r2SCAN+rVV10 run on B2 Hg1 O6 Pb1 (R-3, No. 148) finished: net magnetic moment μ = 0.00 μ_B/atom
r2SCAN+rVV10 run on LaIrGe (I41md) finished: net magnetic moment μ = 0.00 μ_B/atom